Q: What does DFT (r2SCAN) give for the (10-12) surface of 6H-perovskite Ba3MgIr2O9?
A: The surface energy σ is 1.07 J/m^2.

Q: What does DFT (r2SCAN) give for the (11-22) surface of hexagonal LaHTe (space group P-6m2)?
A: The surface energy σ is 0.79 J/m^2.

Q: What does DFT (r2SCAN) give for the (111) surface of cubic MgSc2Te4 (space group Fd-3m)?
A: The surface energy σ is 0.53 J/m^2.

Task: estimate the DFT (r2SCAN) result for the (11-1) surface of monoclinic BaMg11Au (space group C2/m).
Answer: surface energy σ 0.74 J/m^2

Q: What does DFT (r2SCAN) give for the (0001) surface of hexagonal MoOs3 (space group P63/mmc)?
A: The surface energy σ is 2.85 J/m^2.

Q: What does DFT (r2SCAN) give for the (001) surface of tetragonal Li4IrO5 (space group I4/m)?
A: The surface energy σ is 0.68 J/m^2.

Task: estimate the r2SCAN+U result for the (01-1) surface of SrZnV(PO4)2 (space group P-1).
Answer: surface energy σ 0.60 J/m^2

Task: estimate the DFT (r2SCAN) result for the (111) surface of monoclinic Sr2LuBiO6 (space group P21/c).
Answer: surface energy σ 1.26 J/m^2

Q: What does DFT (r2SCAN) give for the (102) surface of Gd4Co3Ga16 (space group P4/mmm)?
A: The surface energy σ is 1.31 J/m^2.

Q: What does DFT (r2SCAN) give for the (102) surface of In8SiO14 (space group Pmc21)?
A: The surface energy σ is 0.82 J/m^2.

Q: What does DFT (r2SCAN) give for the (001) surface of Y4IrTe (space group Pnma)?
A: The surface energy σ is 0.78 J/m^2.

Q: What does DFT (r2SCAN) give for the (1-11) surface of Hf3SnO8 (space group P1)?
A: The surface energy σ is 1.38 J/m^2.